DFT results

1. melt-quenched amorphous aluminum hafnium zirconium oxide (Al$_{0.54}$Hf$_{0.32}$Zr$_{0.14}$O$_{1.73}$): r2SCAN+rVV10 (remark: a learned potential made the glass) dielectric constant (electronic part) 3.62, total static dielectric constant 15.5